DFT results

Formula, Symmetry, System, Method, Remark, Result
K2PbCr2O8, R-3m, "neutral lead antisite on the chromium site (PbCr), relative to the pure elements, supercell of 26 atoms", GGA-PBEsol, doubtful: the cell's symmetry or starting geometry may have kept it from a lower structure, defect formation enthalpy ΔH_f 9.85 eV
In2GaAl2Sb5, I-4m2, -, GGA-PBEsol, -, θ_D^el 234.8 K
CaBiO3, P21/c, "(010) surface, 6.0 Å slab", HISS, -, electron affinity 3.97 eV
Ti2AlC, R-3m, "neutral interstitial nitrogen atom (N_i), 28-atom supercell", DFT-LDA, -, density of electronic states g(E) within roughly 0.4 eV on either side of the Fermi level 0.485 states/eV per atom
CoPt2, I41/amd, "(001) surface, 17.2 Å slab", HSE06 hybrid DFT, -, calculated bandgap 0.00 eV
MgPt4PdSb, P4/mmm, -, r2SCAN meta-GGA, -, unit-cell edge length a 3.960 angstrom; c 7.542 angstrom
CuFeCoGe2, P2/c, "substitutional lithium impurity at the copper site (LiCu), on 1 of 6 sublattice sites", r2SCAN meta-GGA, -, energy of substitution -0.41 eV
Ca2SnO4, Pbam, "substitutional hafnium impurity at the calcium site (HfCa), on 1 of 8 sublattice sites", HSE06 hybrid DFT, -, unit-cell edge length a 5.729 angstrom; b 9.772 angstrom; c 3.298 angstrom; average distance from the dopant site to its 7 nearest neighbors 2.227 angstrom; volume change per atom 1.315 %
Al5P2As3, C2, "(100) surface, 17.7 Å slab", HISS+SOC, -, electron affinity 4.47 eV
BeB2C2, Pmmn, "neutral carbon monovacancy (VC) (site 2 of 3), 40-atom supercell", HSE06 hybrid DFT, -, calculated maximum gap around the Fermi energy 0.621 eV; calculated HOMO-LUMO gap 0.000 eV
TaNb2N3, Imm2, "neutral Ta vacancy, 24-atom cell, from the pure elements", HSE06 hybrid DFT, doubtful: it includes the strain energy of another functional's geometry, defect formation enthalpy ΔH_f 4.78 eV
Ca2Pd2In3, C2/m, "(001) surface, 13.6 Å film", r2SCAN+D3(BJ)-ATM, -, E_vac − E_F 3.98 eV
Nb3Ru4In, R-3m, -, MS1, -, density of electronic states g(E) within roughly 0.4 eV on either side of the Fermi level 1.003 states/eV per atom
Ti2VSi6, C222, -, SevenNet-0 (machine-learned potential), -, lowest zone-center optical phonon frequency (negative if imaginary) 117.0 cm⁻¹
LaYAu4, -, "thin (101)-oriented layer, ~10 Å thick", GGA-PBEsol, doubtful, density of electronic states g(E) within roughly 0.2 eV on either side of the Fermi level 0.490 states/eV per atom
Ir2AuZn3, Cmmm, "neutral gold antisite on the iridium site (AuIr), relative to the pure elements, supercell of 24 atoms", GGA-PBEsol, -, defect formation enthalpy ΔH_f 0.16 eV